{"compound": "Si2CGe", "space_group": "R3m", "system": "As substituting for Ge, 1 in 7", "method": "DFT-PBE", "density of states within about 0.4 eV of the Fermi energy [states/eV per atom]": 0.226}
{"compound": "Hf2 N2 Zr1", "space_group": "P2/m, monoclinic", "method": "DFT-PBE", "heat of formation [eV/atom]": -1.6}